DFT-r2SCAN gives NiPtAg4Cu10 (Pm, no. 6) a smallest first-neighbour distance of silver of 2.653 Å and a longest center-to-vertex distance in the Ag coordination polyhedron of 2.892 Å. DFT-r2SCAN predicts that AgCu3 (C2/m, no. 12) has a smallest first-neighbour distance of silver of 2.644 Å and a longest center-to-vertex distance in the Ag coordination polyhedron of 2.677 Å. DFT-PBEsol gives CuAgGeS3 (Cm, no. 8) a smallest first-neighbour distance of silver of 2.482 Å and a longest center-to-vertex distance in the Ag coordination polyhedron of 2.500 Å. DFT-PBEsol gives Ag2GeS3 (Cc, no. 9) a smallest first-neighbour distance of silver of 2.464 Å and a longest center-to-vertex distance in the Ag coordination polyhedron of 2.547 Å. DFT-PBEsol predicts that Ag4C4N4Te3S (Pm, no. 6) has a smallest first-neighbour distance of silver of 2.141 Å and a longest center-to-vertex distance in the Ag coordination polyhedron of 2.172 Å. DFT-r2SCAN predicts that Mo16AgAu (C2/m, no. 12) has a smallest first-neighbour distance of silver of 2.813 Å and a longest center-to-vertex distance in the Ag coordination polyhedron of 3.173 Å. DFT-r2SCAN predicts that Ag4SiGeS6 (Cm, no. 8) has a smallest first-neighbour distance of silver of 2.495 Å and a longest center-to-vertex distance in the Ag coordination polyhedron of 2.608 Å. DFT-r2SCAN gives AgCu3Zn4 (P4/mmm, no. 123) (uniaxial strain ε = -0.75% along [001]) (remark: doubtful: the k-mesh, or the interpolation on it, may be too coarse) a smallest first-neighbour distance of silver of 2.664 Å and an average strain perpendicular to the loading direction of 0.291 %. DFT-HSE06 predicts that Ag2CdGeSe3Te (Cm, no. 8) has a smallest first-neighbour distance of silver of 2.651 Å and a longest center-to-vertex distance in the Ag coordination polyhedron of 2.776 Å.